At the rev-vdW-DF2//r2SCAN+rVV10 level, the reaction Ru(tmm)(CO)3 → Ru(tmm)(CO)2* + CO* (Ru(tmm)(CO)3 = tricarbonyl(trimethylenemethane)ruthenium) at a full inhibitor layer of (dimethylamino)dimethyl(octyl)silane (bound by SiMe2(nOct)(NMe2) → SiC12H28N* + ½ H2; 1.3 per nm²) on bare Cu(111) surface (cell footprint 1.48 nm²) (remark: not checked against measurements; the inhibitors move aside, over an unknown barrier) shows a reaction energy with the products still adsorbed, referenced to the separated reactants of -0.46 eV.

According to HSE06-D3(BJ)//r2SCAN+rVV10, the reaction N-H* + RuO4 → N-RuO3(OH)* on β-Si3N4(0001) with 6.0 Cl and 6.0 NH per nm² (1.50 nm² cell) (remark: not checked against measurements) has a reaction energy with the products still adsorbed, referenced to the separated reactants of 2.94 eV.

At the rev-vdW-DF2//r2SCAN+rVV10 level, the reaction [C2H5O]* + HfCl4 → Cl* + [C2H5O]HfCl3 at a full inhibitor layer of ethanol (bound by EtOH + OH* → C2H5O* + H2O; 3.4 per nm²), less one molecule per cell, on amorphous MoO3 with an OH density of 4.1 nm⁻², as a model of native Mo oxide (cell footprint 1.46 nm²) (remark: not checked against measurements; in the adsorbed product the ligand only bridges to the surface; one patch of a glass that a learned potential made; other bonds change too) shows a reaction energy with the products still adsorbed, referenced to the separated reactants of -1.30 eV.

At the HSE06-D3(BJ)//r2SCAN+rVV10 level, the reaction O-H* + Ru(tmm)(CO)3 → O-Ru(CO)3(tmm·H)* (Ru(tmm)(CO)3 = tricarbonyl(trimethylenemethane)ruthenium) at a full inhibitor layer of octylphosphonic acid (bound by OctPO3H2 + OH* → PC8H18O3* + H2O; 4.1 per nm²), less one molecule per cell, on amorphous SiO2 film surface with an areal OH density of 4.1/nm² (cell footprint 1.45 nm²) (remark: not checked against measurements; one patch of a glass that a learned potential made; the reference layer relaxed to a lower form; the slab has a lower form) shows a reaction energy with the products still adsorbed, referenced to the separated reactants of 1.13 eV.

According to rev-vdW-DF2//r2SCAN+rVV10, the reaction O-H* + HfCl4 → O-HfCl3* + HCl at a full inhibitor layer of butanethiol (bound by BuSH + NH2* → C4H9S* + NH3; 3.8 per nm²) on aminated monoclinic HfO2(001), with 3.8 bridging NH2 and 3.8 bridging OH per nm² (1.06 nm² cell) (remark: not checked against measurements; other bonds change too; the slab has a lower form) has a ΔE_rxn (separated reactants → separated products) of 0.02 eV.

At the r2SCAN+rVV10 level, the reaction MoF6 → MoF5* + F* at a full inhibitor layer of butanethiol (bound by BuSH → C4H9S* + ½ H2; 6.1 per nm²) on bare W(110) surface (cell footprint 1.48 nm²) (remark: not checked against measurements; other bonds change too; the inhibitors move aside, over an unknown barrier) shows a reaction energy with the products still adsorbed, referenced to the separated reactants of -2.03 eV.

At the optB88-vdW//r2SCAN+rVV10 level, the reaction [C6H6N]* + HfCl4 → Cl* + [C6H6N]HfCl3* at a full inhibitor layer of aniline (bound by aniline → C6H6N* + ½ H2; 3.9 per nm²) on Mo(110) surface covered by half a monolayer of oxygen on triply coordinated sites in a (2×1) pattern (cell footprint 1.82 nm²) (remark: not checked against measurements) shows a reaction energy with the products still adsorbed, referenced to the separated reactants of -0.64 eV and a ΔE_rxn (separated reactants → separated products) of 1.67 eV.

At the optB88-vdW//r2SCAN+rVV10 level, the reaction MoO2Cl2 → MoO2Cl* + Cl* at a full inhibitor layer of (dimethylamino)trimethylsilane (bound by SiMe3(NMe2) → SiC3H9* + C2H6N*; 1.1 per nm²) on 0.25 ML O(hcp)/Ru(0001) in the (2×2) phase (cell footprint 1.76 nm²) (remark: not checked against measurements) shows a reaction energy with the products still adsorbed, referenced to the separated reactants of -2.43 eV.

At the rev-vdW-DF2//r2SCAN+rVV10 level, the reaction SiMe2(C2H4CF3)(NMe2) → C7H15F3NSi* + H* (by C-H scission, with the H going to the surface's N; SiMe2(C2H4CF3)(NMe2) = (dimethylamino)dimethyl(3,3,3-trifluoropropyl)silane) on bare TiN(100) slab (cell footprint 1.16 nm²) (remark: not checked against measurements) shows a reaction energy from the separated reactants to the adsorbed products, with the surface annealed of -0.21 eV.

At the optB88-vdW//r2SCAN+rVV10 level, the reaction MoOF4 → MoOF3* + F* on clean distorted cubic-phase TaN(100) (cell footprint 1.54 nm²) (remark: not checked against measurements; its electronic state is in doubt; the ideal slab's distortion is peculiar to this cell) shows a reaction energy with the products still adsorbed, referenced to the separated reactants of -6.28 eV.

At the r2SCAN+rVV10 level, the reaction MoCl5 → MoCl4* + Cl* at a full inhibitor layer of trimethoxy(propyl)silane (bound by Si(nPr)(OMe)3 + H* → SiC5H13O2* + CH4O; 1.6 per nm²), less one molecule per cell, on amorphous Ta2O5 film surface with an areal OH density of 4.7/nm² (cell footprint 1.27 nm²) (remark: not checked against measurements; in the adsorbed product the ligand only bridges to the surface; one patch of a glass that a learned potential made; the slab has a lower form) shows a reaction energy with the products still adsorbed, referenced to the separated reactants of -1.40 eV.

According to ωB97M-V//r2SCAN+rVV10, the reaction O-H* + Mo(cht)(CO)3 → O-Mo(CO)3(cht·H)* (Mo(cht)(CO)3 = tricarbonyl(cycloheptatriene)molybdenum) on monoclinic ZrO2(-111), hydroxylated (4.5 bridging OH per nm²) (cell footprint 1.33 nm²) (remark: not checked against measurements) has a reaction energy with the products still adsorbed, referenced to the separated reactants of -0.61 eV.